At the RS-DDH level, CsK$_{3}$Zn$_{2}$Se$_{4}$ [Cm, No. 8] shows a calculated E$_{gap}$ of 3.75 eV.